{"formula": "tetragonal TaMn5Al4", "sg": "P4/mmm, tetragonal", "case": "(110) surface plane, d_slab = 8.4 Å", "xc": "PBEsol", "density of states within about 0.2 eV of the Fermi energy [states/eV per atom]": 0.824, "near-E_F spin polarization [%]": -36.79, "largest atomic spin magnetic moment [μB]": 2.582}
{"formula": "monoclinic Cu5Sb", "sg": "C2/m, monoclinic", "case": "(010) surface plane, d_slab = 3.7 Å", "xc": "HSE06", "remark": "doubtful", "density of states within about 0.2 eV of the Fermi energy [states/eV per atom]": 0.215}
{"formula": "rhombohedral Y2Ni2Se", "sg": "R-3m, rhombohedral", "case": "(10-11) surface plane, d_slab = 13.4 Å", "xc": "HISS", "density of states within about 0.2 eV of the Fermi energy [states/eV per atom]": 0.365, "near-E_F spin polarization [%]": -12.55, "largest atomic spin magnetic moment [μB]": 0.857}
{"formula": "AgInSn", "sg": "F-43m", "xc": "GAM", "density of states within about 0.2 eV of the Fermi energy [states/eV per atom]": 0.399, "Fermi velocity averaged over the Fermi surface [10⁵ m/s]": 11.84}
{"formula": "Pd8In", "case": "(110) film, ~12 Å thick ({100} of the parent cubic lattice), outermost Pd replaced by Ni", "xc": "PBEsol", "density of states within about 0.2 eV of the Fermi energy [states/eV per atom]": 1.424, "near-E_F spin polarization [%]": -59.21, "largest atomic spin magnetic moment [μB]": 0.707}
{"formula": "tetragonal Nb2Sn", "sg": "I4/mmm, tetragonal", "case": "(001) surface plane, d_slab = 18.1 Å", "xc": "HISS", "density of states within about 0.2 eV of the Fermi energy [states/eV per atom]": 0.585}
{"formula": "TaNb8", "case": "(100) film, roughly 10 Å in thickness, outermost Nb sites occupied by V", "xc": "HSE06", "density of states within about 0.2 eV of the Fermi energy [states/eV per atom]": 0.681}
{"formula": "hexagonal MgYZn", "sg": "P-62m, hexagonal", "case": "(10-10) surface plane, d_slab = 19.3 Å", "xc": "PBEsol", "density of states within about 0.2 eV of the Fermi energy [states/eV per atom]": 0.934}
{"formula": "cubic Mn2As", "sg": "F-43m, cubic", "case": "(110) surface plane, d_slab = 9.7 Å", "xc": "PBEsol", "remark": "doubtful", "density of states within about 0.2 eV of the Fermi energy [states/eV per atom]": 0.684, "near-E_F spin polarization [%]": 53.89, "largest atomic spin magnetic moment [μB]": 2.905}
{"formula": "cubic SrLaAgIn", "sg": "F-43m, cubic", "case": "(110) surface plane, d_slab = 5.5 Å", "xc": "vdW-DF", "density of states within about 0.2 eV of the Fermi energy [states/eV per atom]": 0.946}
{"formula": "CoGe", "sg": "Pnma", "case": "(001) surface, 9.1 Å film", "xc": "r2SCAN", "density of states within about 0.2 eV of the Fermi energy [states/eV per atom]": 0.762}
{"formula": "rhombohedral Pt2CuIn4", "sg": "R-3m, rhombohedral", "case": "(10-11) surface plane, d_slab = 3.7 Å", "xc": "r2SCAN", "density of states within about 0.2 eV of the Fermi energy [states/eV per atom]": 0.516}
{"formula": "tetragonal TaRhAl2", "sg": "P4/mmm, tetragonal", "case": "(110) surface plane, d_slab = 12.4 Å", "xc": "r2SCAN+SOC", "remark": "doubtful", "density of states within about 0.2 eV of the Fermi energy [states/eV per atom]": 0.465}
{"formula": "MoRu3Al2", "sg": "P4/mmm", "xc": "r2SCAN", "density of states within about 0.2 eV of the Fermi energy [states/eV per atom]": 0.602}
{"formula": "trigonal Mn2Rh3Sb", "sg": "P-3m1, trigonal", "case": "(10-10) surface plane, d_slab = 7.5 Å", "xc": "r2SCAN", "density of states within about 0.2 eV of the Fermi energy [states/eV per atom]": 0.528, "near-E_F spin polarization [%]": 21.29, "largest atomic spin magnetic moment [μB]": 4.203}
{"formula": "monoclinic CrPd3Au", "sg": "C2/c, monoclinic", "case": "(001) surface plane, d_slab = 6.8 Å", "xc": "r2SCAN", "remark": "not the ground state", "density of states within about 0.2 eV of the Fermi energy [states/eV per atom]": 0.992, "near-E_F spin polarization [%]": 59.80, "largest atomic spin magnetic moment [μB]": 3.775}